Simulation summary

[r2SCAN meta-GGA] G-phase Hf6Ni16Si7: wavenumber of the softest optical phonon = 89 cm^-1, ω_max(Γ) without LO-TO splitting = 421 cm^-1, root mean square phonon frequency ω_rms = 241 cm^-1
[r²SCAN+rVV10] Bi2GeTeSe3 (R3m): wavenumber of the softest optical phonon = 24 cm^-1, maximum zone-center phonon frequency with LO-TO splitting = 181 cm^-1
[r²SCAN+rVV10] barium chloroiodide (Pnma): wavenumber of the softest optical phonon = 52 cm^-1, maximum zone-center phonon frequency with LO-TO splitting = 198 cm^-1, combined spectral width of the hyperbolic regions = 67 cm^-1
[r²SCAN+rVV10] ordered Cs0.5Li0.5Cl (P4/nmm): wavenumber of the softest optical phonon = 34 cm^-1, lowest polar phonon frequency = 72 cm^-1, negative-permittivity bandwidth in the 30–330 cm⁻¹ range = 0 cm^-1